crystal; space group; case; functional; remark; result
Sc2GaAlN4; P4mm, No. 99; -; HSE06 hybrid DFT; -; "density 4.955 g/cm^3; average nearest-neighbor distance 2.033 Å; cell parameter a 3.097 Å; length of lattice vector c 8.476 Å; mean bond length between the Ga site and its 6 nearest neighbours 2.143 Å"
Ag2HgGeTe3S; Cm; -; MACE-MPA-0 (machine-learned potential); -; "VRH shear modulus G 9.85 GPa; modulus of elasticity (Hill average) 26.84 GPa; highest zone-center phonon frequency of the computed cell 300.5 cm^-1; excess enthalpy over a mechanical mixture of I-42m Ag2HgGeS4 and I-42m Ag2HgGeTe4 4.948 meV per atom; Poisson's ratio (Voigt–Reuss–Hill average) 0.363; longitudinal sound speed in the polycrystalline material 2.752 km s⁻¹"
ZrTi2Ga4; I4/mmm, No. 139; -; HSE06 hybrid DFT; doubtful: it includes the strain energy of another functional's geometry; formation energy -0.6 eV per atom
Ta3Pd2; I4/mmm, No. 139; (001) plane strained biaxially by -1%; SevenNet-0 (machine-learned potential); without LO-TO splitting; ω_max(Γ) 179 cm^-1
PtNi2Si4; R-3m, No. 166; pressure: 6 GPa; MACE-MPA-0 (machine-learned potential); -; mean atomic volume 13 Å^3/atom
CsGeF3; P2_1/m, No. 11; -; r2SCAN meta-GGA; -; average bond length from Cs to its 8 closest atoms 3.152 Å
Fe6ZnGe; P4/mmm, No. 123; (001) plane strained biaxially by -0.8%; PBEsol+DMFT; -; computed E_g 0.0 eV
MgCdHgSe3; Cm, No. 8; -; PET-MAD-S 1.6+D3(BJ) (machine-learned potential); -; "VRH shear modulus G 15.05 GPa; modulus of elasticity (Hill average) 40.98 GPa; Poisson's ratio (Voigt–Reuss–Hill average) 0.361; longitudinal sound speed in the polycrystalline material 3.477 km s⁻¹; S-wave velocity of the polycrystalline material 1.621 km s⁻¹; Debye temperature Θ_D from the average sound velocity 179.5 K"